compound & symmetry & case & theory & remark & result & lab value \\
\hline
perovskite potassium trifluoromagnesate & Pm-3m & magnesium antisite on the potassium site & r2SCAN with HSE06 band edges & - & transition level above valence band (+1/0) 7.53 eV; transition level below conduction band (+1/0) 2.08 eV; transition level above valence band (0/-1) 8.36 eV; transition level below conduction band (0/-1) 1.24 eV & - \\
Ti$_2$FePtSb$_2$ & I-42d & antimony vacancy, defect formation energy minimized over growth conditions & r2SCAN with HSE06 band edges & - & formation energy with Fermi level at valence band top (charge +2) 3.28 eV; formation energy with Fermi level at valence band top (charge 0) 4.31 eV; formation energy with Fermi level at valence band top (charge -1) 5.00 eV; formation energy with Fermi level at valence band top (charge -2) 5.79 eV; formation energy with Fermi level at valence band top (charge -3) 6.82 eV & - \\
NiAs-type magnesium telluride & P6$_3$/mmc & hydrogen interstitial & r2SCAN+rVV10 with HSE06 band edges & - & transition level above valence band (+1/-1) 1.38 eV; transition level below conduction band (+1/-1) 0.13 eV & - \\
Sr4PtO6 & R-3c & (10-11) surface, ending in Sr over O and, on the other side, ending in O over 2 Sr & r²SCAN & - & mean surface energy 1.25 J/m²; filled surface states above valence top 0.33 eV; empty surface states below conduction bottom 1.38 eV; mean tensile surface stress averaged over directions 0.7 N/m & - \\
BaSrPtZn & R3m & - & r2SCAN+rVV10 & - & layer thickness between outermost nuclei 3.99 Å; layer strain when freed 0.4 %; layer spacing in the crystal 8.07 Å; shortest contact between layers 4.74 Å & - \\
zinc monosulfide (ZnS) & P3m1 & lithium on the zinc site, 1b site (1/3, 2/3, 0.13), under the growth conditions most favorable for the defect & r2SCAN with HSE06 band edges & further charges may be stable & formation energy with Fermi level at valence band top (charge +1) 1.44 eV; formation energy with Fermi level at valence band top (charge 0) 1.10 eV; formation energy with Fermi level at valence band top (charge -1) 1.53 eV & - \\
β-gallium sesquioxide & - & oxygen vacancy diffusion, doubly positive & RPA+ on HSE06's orbitals & not checked against measurements & migration barrier (one hop, over the shortest distance, 2.61 Å) 1.66 eV & - \\
PdU₂S₄(011) & No. 43 & terminated by S over Pd & r²SCAN & - & work function 4.98 eV & - \\
stannous sulfide (SnS) & Cmc2$_1$ & (130) facet, top layer S, then Sn, from the bulk band edges & HSE & - & ionization energy 5.48 eV & SnS (Pnma): ionisation energy 4.71 eV (single crystal, 300 K, XPS) \\
ScAlCO & P6$_3$mc & oxygen vacancy & r2SCAN with HSE06 band edges & further charges may be stable & emission width at 300 K (electron capture at charge +1) 0.44 eV & - \\
MgCdSe2 & R3m & Se vacancy, site 3a at 0 0 0.88, in the growth that favours it most & r2SCAN+rVV10 with HSE06 band edges & - & formation energy with Fermi level at valence band top (charge +2) -0.47 eV; formation energy with Fermi level at valence band top (charge +1) 1.01 eV; formation energy with Fermi level at valence band top (charge 0) 1.59 eV; formation energy with Fermi level at valence band top (charge -1) 4.07 eV; formation energy with Fermi level at valence band top (charge -2) 6.74 eV & - \\
K$_3$(CO$_3$)F & R-3c & hole trapped by its own lattice distortion & r²SCAN & - & trapping energy 1.06 eV; level above valence band 2.21 eV; distortion energy 1.15 eV; hopping barrier 0.31 eV & - \\
monoclinic zirconium(IV) oxide & - & calcium on the zirconium site complexed with chlorine on the oxygen site & r²SCAN & the host may rearrange around Ca_Zr–Cl_O(+3); Ca_Zr–Cl_O(+3) may not be converged; the host may rearrange around Ca_Zr–Cl_O(+2); a lower state of Ca_Zr–Cl_O(+2) may be missing & transition level above valence band (+3/+2) -0.32 eV & - \\
In$_2$Si$_{1.5}$Ge$_{0.5}$O$_7$ & C2/m & random solid solution & r²SCAN & - & energy of formation -2.34 eV/atom & - \\
norsethite barium magnesium carbonate(10-14) slab & R-3m & top layer O, then 2 O, from the bulk band edges & HSE & - & electron affinity 1.02 eV & - \\
Ge$_3$Te$_2$Se(10-10) slab & P3m1 & top layer half a plane of GeTe, then GeTe, from the bulk band edges & HSE & - & electron affinity 4.07 eV & - \\